Computed values

1. CH3NCH2 adsorbed on Ti5Si3(0001) exposing both Si and Ti atoms: rev-vdW-DF2 (remark: this method missed its lab check on binding energies; the program warned about an electronic state) harmonic free energy of adsorption at 10 Pa (200 °C) -1.52 eV, harmonic free energy of adsorption at 10 Pa (300 °C) -1.24 eV, harmonic free energy of adsorption at 10 Pa (400 °C) -0.96 eV
2. cyclo[CH(SiCl3)CHCHCHCH] adsorbed on Ni-terminated δ-Ni2Si(100) (axes b < a < c): r²SCAN+rVV10//rev-vdW-DF2 (remark: the same calculation in rev-vdW-DF2 missed its lab check on binding energies) harmonic free energy of adsorption at 10 Pa (200 °C) -0.98 eV, harmonic free energy of adsorption at 10 Pa (300 °C) -0.68 eV, harmonic free energy of adsorption at 10 Pa (400 °C) -0.38 eV
3. N2O_ads on cobalt (0001): r²SCAN+rVV10//rev-vdW-DF2 (remark: the same calculation in rev-vdW-DF2 missed its lab check on binding energies; some starts fell apart, so it may be short-lived) harmonic free energy of adsorption at 10 Pa (200 °C) 0.22 eV, harmonic free energy of adsorption at 10 Pa (300 °C) 0.47 eV, harmonic free energy of adsorption at 10 Pa (400 °C) 0.71 eV
4. MoOI adsorbed on Mo(110): optB88-vdW//rev-vdW-DF2 (remark: the same calculation in rev-vdW-DF2 missed its lab check on binding energies) harmonic free energy of adsorption at 10 Pa (200 °C) -4.93 eV, harmonic free energy of adsorption at 10 Pa (300 °C) -4.63 eV, harmonic free energy of adsorption at 10 Pa (400 °C) -4.33 eV
5. H2_ads on nickel (111): rev-vdW-DF2 (remark: this method missed its lab check on binding energies) harmonic free energy of adsorption at 10 Pa (200 °C) 0.66 eV, harmonic free energy of adsorption at 10 Pa (300 °C) 0.85 eV, harmonic free energy of adsorption at 10 Pa (400 °C) 1.03 eV
6. CH3CHCH2 adsorbed on Ru(0001): optB88-vdW//rev-vdW-DF2 (remark: the same calculation in rev-vdW-DF2 missed its lab check on binding energies) harmonic free energy of adsorption at 10 Pa (200 °C) -0.06 eV, harmonic free energy of adsorption at 10 Pa (300 °C) 0.21 eV, harmonic free energy of adsorption at 10 Pa (400 °C) 0.48 eV
7. CH3C(CH3)NH adsorbed on Rh(111): rev-vdW-DF2 (remark: this method missed its lab check on binding energies) harmonic free energy of adsorption at 10 Pa (200 °C) -0.22 eV, harmonic free energy of adsorption at 10 Pa (300 °C) 0.07 eV, harmonic free energy of adsorption at 10 Pa (400 °C) 0.35 eV
8. N2 adsorbed on Sc/Si-terminated ScSi(010) (axes c < a < b): rev-vdW-DF2 (remark: this method missed its lab check on binding energies) harmonic free energy of adsorption at 10 Pa (200 °C) 0.38 eV, harmonic free energy of adsorption at 10 Pa (300 °C) 0.61 eV, harmonic free energy of adsorption at 10 Pa (400 °C) 0.84 eV
9. surface-bound MoOCl3 on silicon-terminated tetragonal MoSi2(112): optB88-vdW//rev-vdW-DF2 (remark: the same calculation in rev-vdW-DF2 missed its lab check on binding energies; some starts fell apart, so it may be short-lived) harmonic free energy of adsorption at 10 Pa (200 °C) -1.54 eV, harmonic free energy of adsorption at 10 Pa (300 °C) -1.23 eV, harmonic free energy of adsorption at 10 Pa (400 °C) -0.93 eV
10. CH3NCH2 adsorbed on Si-terminated NbSi2(10-12): optB88-vdW//rev-vdW-DF2 (remark: the same calculation in rev-vdW-DF2 missed its lab check on binding energies) harmonic free energy of adsorption at 10 Pa (200 °C) -0.43 eV, harmonic free energy of adsorption at 10 Pa (300 °C) -0.15 eV, harmonic free energy of adsorption at 10 Pa (400 °C) 0.13 eV
11. CH3CH(CH3)OH_ads on copper (111): optB88-vdW//rev-vdW-DF2 (remark: the same calculation in rev-vdW-DF2 missed its lab check on binding energies) harmonic free energy of adsorption at 10 Pa (200 °C) 0.57 eV, harmonic free energy of adsorption at 10 Pa (300 °C) 0.81 eV, harmonic free energy of adsorption at 10 Pa (400 °C) 1.04 eV
12. Ni(PF3)4* on Si-terminated NiSi2(111): r²SCAN+rVV10//rev-vdW-DF2 (remark: the same calculation in rev-vdW-DF2 missed its lab check on binding energies) harmonic free energy of adsorption at 10 Pa (200 °C) 0.80 eV, harmonic free energy of adsorption at 10 Pa (300 °C) 1.08 eV, harmonic free energy of adsorption at 10 Pa (400 °C) 1.35 eV
13. Mo(C6H6)2 adsorbate on the mixed molybdenum/nitrogen termination of beta-Mo2N(001): r²SCAN+rVV10//rev-vdW-DF2 (remark: the same calculation in rev-vdW-DF2 missed its lab check on binding energies) harmonic free energy of adsorption at 10 Pa (200 °C) -0.69 eV, harmonic free energy of adsorption at 10 Pa (300 °C) -0.42 eV, harmonic free energy of adsorption at 10 Pa (400 °C) -0.15 eV
14. AlCpI2 adsorbed on Al/Sc-terminated Al3Sc(111): optB88-vdW//rev-vdW-DF2 (remark: the same calculation in rev-vdW-DF2 missed its lab check on binding energies) harmonic free energy of adsorption at 10 Pa (200 °C) -1.19 eV, harmonic free energy of adsorption at 10 Pa (300 °C) -0.92 eV, harmonic free energy of adsorption at 10 Pa (400 °C) -0.65 eV
15. AlH2I on the Al-terminated (001) surface of θ-phase CuAl2: optB88-vdW//rev-vdW-DF2 (remark: the same calculation in rev-vdW-DF2 missed its lab check on binding energies) harmonic free energy of adsorption at 10 Pa (200 °C) -0.55 eV, harmonic free energy of adsorption at 10 Pa (300 °C) -0.28 eV, harmonic free energy of adsorption at 10 Pa (400 °C) -0.01 eV
16. PF3 adsorbed on RhSi(011) (MnP type, b < a < c setting) with Si termination: optB88-vdW//rev-vdW-DF2 (remark: the same calculation in rev-vdW-DF2 missed its lab check on binding energies) harmonic free energy of adsorption at 10 Pa (200 °C) 0.09 eV, harmonic free energy of adsorption at 10 Pa (300 °C) 0.34 eV, harmonic free energy of adsorption at 10 Pa (400 °C) 0.58 eV
17. MoI4 adsorbed on Si-terminated Mo3Si(110): r²SCAN+rVV10//rev-vdW-DF2 (remark: the same calculation in rev-vdW-DF2 missed its lab check on binding energies) harmonic free energy of adsorption at 10 Pa (200 °C) -2.29 eV, harmonic free energy of adsorption at 10 Pa (300 °C) -1.98 eV, harmonic free energy of adsorption at 10 Pa (400 °C) -1.68 eV
18. AlH2(acac) adsorbed on Al/Ni-terminated NiAl(110), acac: acetylacetonate: r²SCAN+rVV10//rev-vdW-DF2 (remark: the same calculation in rev-vdW-DF2 missed its lab check on binding energies) harmonic free energy of adsorption at 10 Pa (200 °C) -1.01 eV, harmonic free energy of adsorption at 10 Pa (300 °C) -0.73 eV, harmonic free energy of adsorption at 10 Pa (400 °C) -0.45 eV
19. atomic F adsorbed on Co/Si-terminated CoSi(100): RPBE//rev-vdW-DF2 (remark: the same calculation in rev-vdW-DF2 missed its lab check on binding energies) harmonic free energy of adsorption at 10 Pa (200 °C) -3.59 eV, harmonic free energy of adsorption at 10 Pa (300 °C) -3.38 eV, harmonic free energy of adsorption at 10 Pa (400 °C) -3.18 eV
20. cyclo[CH2CH2CH2CH2CH2] on Si-terminated IrSi(011) (axes b < a < c): r²SCAN+rVV10//rev-vdW-DF2 (remark: the same calculation in rev-vdW-DF2 missed its lab check on binding energies) harmonic free energy of adsorption at 10 Pa (200 °C) 0.60 eV, harmonic free energy of adsorption at 10 Pa (300 °C) 0.83 eV, harmonic free energy of adsorption at 10 Pa (400 °C) 1.06 eV
21. TiCpCl3 adsorbed on Si-terminated C49-TiSi2(021) (axes a < c < b): optB88-vdW//rev-vdW-DF2 (remark: the same calculation in rev-vdW-DF2 missed its lab check on binding energies) harmonic free energy of adsorption at 10 Pa (200 °C) 0.78 eV, harmonic free energy of adsorption at 10 Pa (300 °C) 1.05 eV, harmonic free energy of adsorption at 10 Pa (400 °C) 1.31 eV
22. AlH(CH3)Cl adsorbed on IrAl(110) exposing both Al and Ir atoms: optB88-vdW//rev-vdW-DF2 (remark: the same calculation in rev-vdW-DF2 missed its lab check on binding energies; a bond is so stretched that an adsorbate may be little more than its pieces) harmonic free energy of adsorption at 10 Pa (200 °C) -1.63 eV, harmonic free energy of adsorption at 10 Pa (300 °C) -1.37 eV, harmonic free energy of adsorption at 10 Pa (400 °C) -1.10 eV
23. surface-bound WOI2 on silicon-terminated tetragonal WSi2(112): r²SCAN+rVV10//rev-vdW-DF2 (remark: the same calculation in rev-vdW-DF2 missed its lab check on binding energies; the surface itself rearranges; some starts fell apart, so it may be short-lived) harmonic free energy of adsorption at 10 Pa (200 °C) -3.30 eV, harmonic free energy of adsorption at 10 Pa (300 °C) -2.98 eV, harmonic free energy of adsorption at 10 Pa (400 °C) -2.67 eV
24. CH3CH2CH3 adsorbed on Si-terminated PtSi(011) (axes b < a < c): rev-vdW-DF2 (remark: this method missed its lab check on binding energies) harmonic free energy of adsorption at 10 Pa (200 °C) 0.75 eV, harmonic free energy of adsorption at 10 Pa (300 °C) 0.96 eV, harmonic free energy of adsorption at 10 Pa (400 °C) 1.17 eV